DFT results

crystal  case  method  remark  result
attack of HF(aq) that breaks the Si–N bond of Si(NH2)F2-NH2 (a cluster representing silicon nitride)  3 further explicit waters, etchant at 1 mol/L, associative path  PBE0-D3(BJ)/SMD//B3LYP-D4  this method missed its lab check  relative Gibbs energy of the pre-reactive complex (25 °C, separated reactants as zero) 21.4 kJ/mol; free energy of TS1 (Si–O formation with H transfer) relative to the isolated reactants at 25 °C 34.3 kJ/mol; Gibbs free energy of the first intermediate (adduct) relative to the separated reactants at 25 °C 10.3 kJ/mol; ΔG‡ of TS2 (2 H transfers) measured from the separated reactants at 25 °C 15.0 kJ/mol; Gibbs free energy of the second intermediate (adduct) relative to the separated reactants at 25 °C -25.8 kJ/mol; ΔG(separated reactants → TS3) at 25 °C with 2 H transfers in TS3 -20.9 kJ/mol
aqueous cleavage of the Ga-O bond of Ga(OH)2(H2O)-OSn(OH)3 (a cluster model of an oxide of In, Ga, Zn or Sn, such as IGZO or ITO) by HF with H3O⁺  3 further explicit waters, etchant at 1 mol/L, its parts already together, a path on which the metal first binds the new group  ωB97M-V/C-PCM//B3LYP-D4  this method missed its lab check; includes the metal's uptake of water; the metal may hold too few waters; forms with a further bridge, which can be much lower, were left out  relative Gibbs energy of the pre-reactive complex (25 °C, separated reactants as zero) -45.0 kJ/mol; free energy of TS1 (Ga–F formation with H transfer) relative to the isolated reactants at 25 °C -31.2 kJ/mol; Gibbs free energy of the intermediate (bond intact, new non-water ligand on the metal) relative to the separated reactants at 25 °C -86.1 kJ/mol; ΔG(isolated reactants → transition state 2) for cleavage of the Ga–O bond at 25 °C -60.1 kJ/mol; Gibbs free energy change from the separated reactants to the product complex at 25 °C -72.1 kJ/mol
aqueous-phase reaction of HF, aided by H3O⁺, with the silicon nitride model compound Si(NH2)2F-NHSiH3 to break the Si–N bond  3 further explicit waters, etchant at 1 mol/L, its parts already together, associative path  DLPNO-CCSD(T)/CBS//B3LYP-D4 plus ωB97M-V/SMD solvation  this method missed its lab check  relative Gibbs energy of the pre-reactive complex (25 °C, separated reactants as zero) -13.4 kJ/mol; ΔG‡(TS1) relative to separated reactants (Si–F formation + 3 H transfers, 25 °C) -5.2 kJ/mol; Gibbs free energy of the first intermediate (adduct) relative to the separated reactants at 25 °C -105.4 kJ/mol; ΔG(separated reactants → transition state 2) for forming the Si–O bond at 25 °C -91.3 kJ/mol; Gibbs free energy of the second intermediate (adduct) relative to the separated reactants at 25 °C -119.5 kJ/mol; G_rel of the 3rd intermediate (adduct, T = 25 °C, zero at isolated reactants) -96.7 kJ/mol
the aqueous cleavage of the Si-O bond of Si(NHSiH3)(OSiH3)(OH)-OSiH3 (a cluster model of silicon oxynitride) by water  3 further explicit waters, in pure water, associative path  ωB97M-V/SMD//B3LYP-D4  this method missed its lab check  relative Gibbs energy of the pre-reactive complex (25 °C, separated reactants as zero) 13.1 kJ/mol; Gibbs free energy of the first intermediate (adduct) relative to the separated reactants at 25 °C 45.9 kJ/mol; Gibbs free energy of the second intermediate (adduct) relative to the separated reactants at 25 °C 82.7 kJ/mol; G_rel of the 3rd intermediate (adduct, T = 25 °C, zero at isolated reactants) 73.0 kJ/mol; Gibbs free energy change from the separated reactants to the product complex at 25 °C 28.6 kJ/mol
Si-Si scission by H2O(l) (Si model cluster: Si(OH)3-SiH3)  3 further explicit waters, in pure water, associative path  ωB97M-V/SMD//B3LYP-D4  this method missed its lab check  relative Gibbs energy of the pre-reactive complex (25 °C, separated reactants as zero) 12.1 kJ/mol; Gibbs free energy of the first transition state (Si-O bond formation) relative to the separated reactants at 25 °C 54.2 kJ/mol; Gibbs free energy of the first intermediate (adduct) relative to the separated reactants at 25 °C 44.8 kJ/mol; free-energy change at 25 °C on going from the separated reactants to the second transition state (in which Si–Si breaks and H is transferred) 97.6 kJ/mol; second-intermediate free energy referenced to the free reactants (bond broken, entering group bonded to the centre, 25 °C) 71.2 kJ/mol; ΔG(separated reactants → TS3) at 25 °C with 3 H transfers in TS3 72.4 kJ/mol
H3PO4-mediated hydrolytic cleavage of the Si–Si bond of the silicon model cluster Si(SiH3)2(OH)-SiH3 in water  3 further explicit waters, etchant at 1 mol/L, direct path with no adduct  r2SCAN-D4/SMD//B3LYP-D4  this method missed its lab check; a structure keeps a stray imaginary mode  relative Gibbs energy of the pre-reactive complex (25 °C, separated reactants as zero) 9.8 kJ/mol
Ti–N bond-breaking reaction of Ti(OH)3-NH2 (a cluster representing an oxidized titanium nitride surface) with F⁻ in water  3 further explicit waters, etchant at 1 mol/L, a path on which the metal first binds the new group  PBE0-D3(BJ)/SMD//B3LYP-D4  this method missed its lab check; includes the metal's uptake of water; the metal may hold too few waters  relative Gibbs energy of the pre-reactive complex (25 °C, separated reactants as zero) 6.0 kJ/mol; Gibbs free energy of the first transition state (Ti-F bond formation) relative to the separated reactants at 25 °C 25.5 kJ/mol; Gibbs free energy of the intermediate (bond intact, new non-water ligand on the metal) relative to the separated reactants at 25 °C -20.2 kJ/mol; ΔG(isolated reactants → transition state 2) for cleavage of the Ti–N bond at 25 °C -0.5 kJ/mol; Gibbs free energy change from the separated reactants to the product complex at 25 °C -14.9 kJ/mol
the aqueous cleavage of the Ga-O bond of Ga(OH)2(H2O)-OGa(OH)2(H2O) (a cluster model of Ga2O3) by NH2OH (by its O)  3 further explicit waters, etchant at 1 mol/L, a path on which the metal first binds the new group  ωB97M-V/C-PCM//B3LYP-D4  this method missed its lab check; includes the metal's uptake of water; the metal may hold too few waters; forms with a further bridge, which can be much lower, were left out  relative Gibbs energy of the pre-reactive complex (25 °C, separated reactants as zero) -28.9 kJ/mol; free energy of TS1 (Ga–O formation with H transfer) relative to the isolated reactants at 25 °C 13.0 kJ/mol; G_rel of the 1st intermediate (intact bond, new metal-bound group other than H2O, T = 25 °C, referenced to separated reactants) 2.0 kJ/mol; ΔG‡ of TS2 (2 H transfers) measured from the separated reactants at 25 °C 15.1 kJ/mol; G_rel of intermediate 2 after coordination of a new non-water ligand to the metal and before bond cleavage (25 °C, reference: separated reactants) -23.7 kJ/mol; free energy of the third transition state (Ga-O bond breaking) with respect to the isolated reactants at 25 °C 3.3 kJ/mol